compound	system	method	remark	result
indium gallium oxide (amorphous, 1 In per 2 Ga)	O atom (bonded to 2 In and 2 Ga at 1.87 to 2.36 Å), defect-free, melt-quenched sample 7	HSE06 on r2SCAN geometries	such values missed their lab check; a learned potential made the glass	oxygen-17 quadrupolar coupling C_Q 2.44 MHz
interstitial Ga atom in the vicinity of the a-Al$_{2}$O$_{3}$/a-InGa$_{3}$Zn$_{2}$O$_{8}$ interface	in a-InGa$_{3}$Zn$_{2}$O$_{8}$, 1.8 Å from interface 1, nearest neighbours 4 O (q = +3) and 3 O + 1 Zn (q = +1)	DFT-HSE06	one site in one model; a metastable level; the glass itself may hold the carrier; includes a wider rearrangement of the stack; not converged with the cell's size; this method missed its lab check; includes rebonding	E − E$_{V}$ of amorphous InGa$_{3}$Zn$_{2}$O$_{8}$ for the vertical +2 → +1 transition 3.37 eV; relaxation energy after the vertical transition from charge +2 to +1 1.13 eV; E − E$_{V}$ of amorphous InGa$_{3}$Zn$_{2}$O$_{8}$ for the vertical +1 → +2 transition 0.95 eV; relaxation energy after the vertical transition from charge +1 to +2 1.29 eV; ΔQ (+2/+1) 4.4 amu^½ Å